With r2SCAN+rVV10, we obtain for SiH2(NMe2)2 adsorbed on Si(100)-(2×1), with one OH and one H on each dimer, and every OH on the same side of the row (molecular adsorbate, areal density 0.85 nm⁻²) a shortest hydrogen bond (O-H···N, from the surface's H to the acceptor) of 1.79 Å, a largest change in Si-N bond length on adsorption of 0.026 Å and a largest change in C-N bond length on adsorption of 0.022 Å. Calculations on Hf(NEtMe)4 adsorbed on β-Si3N4(0001) with 6.0 OH and 6.0 NH per nm² (molecular adsorbate, areal density 0.67 nm⁻²) with r2SCAN+rVV10 (remark: the surface is metastable, as it has a lower form; at best metastable, as a reacted form is lower in r2SCAN+rVV10) yield a shortest hydrogen bond (O-H···N, from the surface's H to the acceptor) of 1.58 Å, a largest change in Hf-N bond length on adsorption of 0.063 Å and a largest change in C-N bond length on adsorption of 0.018 Å. Calculations on HCl adsorbed on GaAs(100)-(2×2), ending in As-S pairs (coverage 0.78 per nm², intact) with r2SCAN+rVV10 yield a shortest hydrogen bond (Cl-H···S, from the adsorbate's H to the acceptor) of 2.20 Å and a largest change in Cl-H bond length on adsorption of 0.035 Å. With r2SCAN+rVV10, we obtain for NO adsorbed on the amorphous SiO₂ surface carrying 4.1 OH per square nanometre (molecular adsorbate, areal density 0.69 nm⁻²) (remark: one small patch, and a learned potential made the glass; the surface is metastable, as it has a lower form) a shortest hydrogen bond (O-H···N, from the surface's H to the acceptor) of 2.05 Å and a largest change in N-O bond length on adsorption of -0.004 Å. Calculations on Cl adatom on NH₂/H-terminated GaN(10-10) (one NH₂ per top Ga, one H per top N) (adsorbate density 1.01 nm^-2) with r2SCAN+rVV10 yield a shortest hydrogen bond (N-H···Cl, from the surface's H to the acceptor) of 2.18 Å. With r2SCAN+rVV10, we obtain for tBuCOOH adsorbed on hydroxylated anatase TiO2(001), with 4.7 terminal OH per nm² (molecular adsorbate, areal density 0.78 nm⁻²) (remark: the real surface's reconstruction is left out) a shortest hydrogen bond (O-H···O, from the adsorbate's H to the acceptor) of 1.63 Å, a largest change in C-O bond length on adsorption of -0.050 Å and a largest change in O-H bond length on adsorption of 0.035 Å. Calculations on NMe3 adsorbed on amorphous Si2N2O with 1.7 NH2, 3.4 OH and 3.4 NH per nm² (molecular adsorbate, areal density 0.85 nm⁻²) with r2SCAN+rVV10 (remark: one small patch, and a learned potential made the glass; the surface is metastable, as it has a lower form) yield a shortest hydrogen bond (O-H···N, from the surface's H to the acceptor) of 1.59 Å and a largest change in C-N bond length on adsorption of 0.011 Å. With r2SCAN+rVV10, we obtain for SiMe3(NMe2) adsorbed on aminated monoclinic HfO2(001), with 3.8 bridging NH2 and 3.8 bridging OH per nm² (molecular adsorbate, areal density 0.95 nm⁻²) (remark: the surface is metastable, as it has a lower form) a shortest hydrogen bond (N-H···N, from the surface's H to the acceptor) of 2.10 Å and a largest change in Si-N bond length on adsorption of 0.010 Å.